DFT results

formula; symmetry; case; theory; remark; result
LaLuCo2Si2; No. 74; under uniaxial strain of -1.2% in the [100] direction; r2SCAN meta-GGA; -; "unit cell dimension a 5.371 Å; b 5.445 Å; crystal density 7.330 g/cc; avg. NN distance rNN 2.484 Å; distance from lanthanum to the closest atom in its first coordination shell 2.989 Å; largest La–ligand distance in the first coordination shell 3.945 Å"
SrB2Te4; No. 66; -; DFT (PBEsol); -; bulk elastic modulus 31 GPa
CuSn4; No. 68; under uniaxial strain of +2% in the [010] direction; DFT (PBEsol); -; "D(E) averaged from about 0.2 eV below to about 0.2 eV above EF 0.438 states/eV per atom; longitudinal stress in uniaxial tension (+) or compression (−) 2.005 GPa"
ordered Cd0.4Hg0.4Zn0.2Se; No. 8; +1.5% (001) biaxial strain; Stillinger-Weber (force field); -; frequency of the lowest Γ-point optical mode (negative values denote imaginary frequencies) 52.25 cm^-1
Hg3In3As2PSe3; Cm; +3% biaxial strain in the (010) plane; r2SCAN meta-GGA; -; V/N 29.5 Å³/atom
MoPt4; No. 87; -; MACE-MPA-0 (machine-learned potential); -; maximum zone-centre phonon frequency ω_max of the modelled cell 179.9 cm^-1
BSi2P; No. 122; under 6 GPa pressure; DFT (PBEsol); doubtful: the gap is so narrow that the bands may be crossed or inverted; theoretical direct band gap 0.136 eV
YScIn2N4; No. 119; +1.5% (001) biaxial strain; HSE06 hybrid DFT; -; theoretical direct band gap 2.384 eV